Crystal	Symmetry	Functional	Volume [Å³/atom]
GaAlO3	R32	r²SCAN	9.1
Al5InAs6	Cm	PBEsol	23.7